DFT results

compound; symmetry; method; W–neighbour distance averaged over the 4 closest atoms [Å]
Pb2WO5; C2/m; PBE; 1.802